Ga1 In1 O4 Zn1 (P2/m), F_i–H_i pair, ordered cation arrangement, net magnetization 1 μB (q = +1), 0 μB (q = 0) | HISS (remark: the same atoms are lower as another defect; such values missed their lab check) | vertical emission energy if radiative (electron capture at charge +1) 1.50 eV | vertical photoionization energy (hole release from charge +1) 2.54 eV
reaction Ru(PhEt)(chd)* → Ru(cyclo[CH2CHCHCHCHCH])(PhEt)* + H* on Ru(0001) precovered with 1.3 PhEt per nm², 1.59 nm² cell, PhEt: ethylbenzene, chd: 1,3-cyclohexadiene | RPBE//rev-vdW-DF2 (remark: the reactant is unbound in this method, so this means little) | activation barrier from the adsorbed reactant 0.55 eV